At the r2SCAN+rVV10 level, an unsupported (100) nanosheet comprising 5 cationic layers of c-ZrO2 (Fm-3m) (bare, held to its symmetry) (remark: not checked against measurements; keeps its phase only while its symmetry is held) shows a spacing between cation layers 1 and 2 (counted from the surface, mean of both faces) of 2.615 Å and a spacing between cation layers 2 and 3 (counted from the surface, mean of both faces) of 2.561 Å. At the r2SCAN+rVV10 level, an isolated slab with 8 metal-atom layers built from bulk antipolar Pbca Hf0.5Zr0.5O2 in the (010) orientation (indexed on a 10.0 × 5.2 × 5.1 Å cell, Hf and Zr in alternate planes, bare) (remark: not checked against measurements) shows a spacing between cation layers 1 and 2 (counted from the face with the higher vacuum level) of 2.516 Å, a spacing between cation layers 2 and 3 (counted from the face with the higher vacuum level) of 2.632 Å, a spacing between cation layers 3 and 4 (counted from the face with the higher vacuum level) of 2.622 Å, a spacing between cation layers 4 and 5 (counted from the face with the higher vacuum level) of 2.621 Å, a spacing between cation layers 5 and 6 (counted from the face with the higher vacuum level) of 2.615 Å and a spacing between cation layers 6 and 7 (counted from the face with the higher vacuum level) of 2.641 Å. According to r2SCAN+rVV10, a t-HfO2 (100) slab in vacuum (P42/nmc, 8 cation layers) (indexed on a 3.6 × 3.6 × 5.2 Å cell, in-plane lattice relaxed, with areas as cut, bare) (remark: not checked against measurements; the film left that phase as it relaxed, and what it became depends on the search) has a spacing between cation layers 1 and 2 (counted from the surface, mean of both faces) of 1.092 Å, a spacing between cation layers 2 and 3 (counted from the surface, mean of both faces) of 2.595 Å, a spacing between cation layers 3 and 4 (counted from the surface, mean of both faces) of 1.215 Å and a spacing between cation layers 4 and 5 (counted from the surface, mean of both faces) of 2.528 Å.